Calculated properties

tetragonal Li4TiS4 (No. 121); DFT-PBEsol; hole mass (harmonic mean over directions) 1.663 m_e
orthorhombic ordered W0.25Mo0.75Se2 (No. 25), [100]–[010] shear strain: +3.6%; PBE+D3(BJ); hole mass (harmonic mean over directions) 0.903 m_e; energy relative to the unstrained cell 1.779 meV/atom; shear stress 0.766 GPa